Simulation summary

Crystal; Case; Method; Remark; Result
dehydrated surface of amorphous SiO₂ bearing strained, exposed Si centers and 1.4 free OH groups per square nanometer; "reaction [C6H5N]H* + MoO2Cl2 → [C6H5N]MoO2Cl* + HCl at a full inhibitor layer of aniline (bound by aniline → C6H6N* + H*; 1.4 per nm²), supercell area 1.45 nm², p_gas = 10 Pa"; transition-state theory on optB88-vdW//r2SCAN+rVV10; "not checked against measurements; one patch of a glass that a learned potential made; the slab has a lower form; with estimated vibrations"; "Arrhenius activation energy of the reaction from the adsorbed state (400 °C) 1.18 eV; log10 of the rate constant of the reaction from the adsorbed state in s⁻¹ (400 °C) 4.4; log10 of the reverse rate constant in s⁻¹ (400 °C) 9.0; log10 of the reaction probability per collision (400 °C) -8.6"
a-Ta₂O₅ slab with 4.7 surface OH per nm²; reaction O-H* + Ru(EtCp)(dmpd) → O-Ru(EtCp)* + Hdmpd (Ru(EtCp)(dmpd) = (2,4-dimethylpentadienyl)(ethylcyclopentadienyl)ruthenium), supercell area 1.27 nm², p_gas = 10 Pa; transition-state theory on r2SCAN+rVV10; "this method missed its lab check on sticking probabilities; a lower path may exist; one patch of a glass that a learned potential made; the saddle may be that of another motion; the slab has a lower form; with estimated vibrations"; "Arrhenius activation energy of the reaction from the adsorbed state (250 °C) 0.70 eV; log10 of the prefactor of the reaction from the adsorbed state in s⁻¹ (250 °C) 12.9; log10 of the rate constant of the reaction from the adsorbed state in s⁻¹ (250 °C) 6.1; log10 of the reverse rate constant in s⁻¹ (250 °C) 10.5; log10 of the forward rate per site in s⁻¹, ignoring the reverse reaction (250 °C) 4.0"
bare Ru(0001); "reaction CoCp(CO)2 → Co(C5H5)(CO)* + CO* (CoCp(CO)2 = dicarbonyl(cyclopentadienyl)cobalt) at a full inhibitor layer of aniline (bound by aniline → C6H6N* + ½ H2; 1.9 per nm²), 1.57 nm² cell, gas at 10 Pa"; transition-state theory on r2SCAN+rVV10; "not checked against measurements; with estimated vibrations"; "Arrhenius activation energy of the reaction from the adsorbed state (250 °C) 0.54 eV; log10 of the prefactor of the reaction from the adsorbed state in s⁻¹ (250 °C) 13.1; log10 of the rate constant of the reaction from the adsorbed state in s⁻¹ (250 °C) 7.9; log10 of the reverse rate constant in s⁻¹ (250 °C) 3.9; log10 of the forward rate per site in s⁻¹, ignoring the reverse reaction (250 °C) 4.2"
bare (110) face of tungsten; "reaction [C5H14NSi]* + HfCp2Me2 → Me* + [C5H14NSi]Hf(C5H5)2Me* (HfCp2Me2 = bis(cyclopentadienyl)dimethylhafnium) at a full inhibitor layer of (dimethylamino)trimethylsilane (bound by SiMe3(NMe2) → SiC5H14N* + ½ H2; 2.0 per nm²), supercell area 1.48 nm², p_gas = 10 Pa"; transition-state theory on r2SCAN+rVV10; "not checked against measurements; from a constrained structure, not a true saddle; with estimated vibrations"; "Arrhenius activation energy of the reaction from the adsorbed state (250 °C) 1.73 eV; log10 of the prefactor of the reaction from the adsorbed state in s⁻¹ (250 °C) 10.0; log10 of the rate constant of the reaction from the adsorbed state in s⁻¹ (250 °C) -6.6; log10 of the forward rate per site in s⁻¹, ignoring the reverse reaction (250 °C) -15.1"